Simulation summary

crystal & symmetry & measured & functional & maximum spin magnetic moment on a single atom [Bohr magnetons] \\
\hline
Pb₂FeSnO₆ & P4/mmm & - & DFT (r2SCAN) & 3.365 \\
BaCrO$_{3}$ & P$\bar{3}$m1, No. 164 & - & DFT (r2SCAN) & 2.710 \\
RbMnAsO4 & Pnma & - & DFT (r2SCAN) & 4.490 \\
Na$_{2}$CoPb$_{2}$ & I4$_{1}$/amd, No. 141 & - & DFT (PBE) & 0.850 \\
AgCrHfS4 & P2/m & - & DFT (r2SCAN) & 2.752 \\
rhodochrosite (CMnO₃) & R3̄c, no. 167 & ordered moment = 5 μB (calcite, for Mn) & SCAN & 4.559 \\
LiVP3O10H & C2 & - & DFT (r2SCAN) & 1.526 \\
BiMn$_{2}$ScO$_{6}$ & R3, No. 146 & - & DFT (LDA) & 4.277 \\